Simulation summary

HSE06 (partly with r²SCAN force constants) + T-matrix and Boltzmann transport gives interstitial Al in MgO (Fm-3m) (charge +1, no free-carrier scattering, 1e20 defects/cm³) (remark: the same calculation in r2SCAN missed its lab check on dopants that give free carriers; the defect's scattering is probably a little low) a lattice thermal conductivity at 200 K of 40.9 W/(m K), a lattice thermal conductivity at 400 K of 24.6 W/(m K) and a lattice thermal conductivity at 600 K of 17.5 W/(m K).

PBEsol (partly with r²SCAN force constants) + T-matrix and Boltzmann transport gives a Cr interstitial defect in Ge (1 × 10^20 defects per cm^3, each with charge +1 and 5 unpaired electrons, no phonon scattering by free carriers) (remark: the same calculation in r2SCAN missed its lab check on dopants that give free carriers; leaves out scattering by the defect's spin or reorientation; the host's gap nearly or wholly closes in this functional; rough, as an atom is too loosely held to be harmonic; sensitive to a small gap between the defect's levels) a lattice thermal conductivity at 200 K of 37.0 W/(m K), a lattice thermal conductivity at 400 K of 21.4 W/(m K) and a lattice thermal conductivity at 600 K of 15.0 W/(m K).